Calculated properties

Y2Al3B3N8 in Pm by DFT (r2SCAN) => mean distance from the Y site to its 4 nearest neighbours 2.186 Å
Y2GaAl3N6 in Cm by DFT (PBEsol) => mean distance from the Y site to its 4 nearest neighbours 2.207 Å